K2SnSeTe in P21/m (+2.25% uniaxial strain along [010]) was studied in hybrid DFT (HSE06), where its computed band-gap energy equals 1.22 eV.